DFT results

PBE bands matched to HSE06, with golden-rule ionisation and PBE phonon scattering in an energy-diffusion equation run on 1.6-µm-thick GeSi layer doped at 1 × 10¹⁵ cm⁻³ finished: field at which holes ionise 10⁴ times per cm = 0.285 MV/cm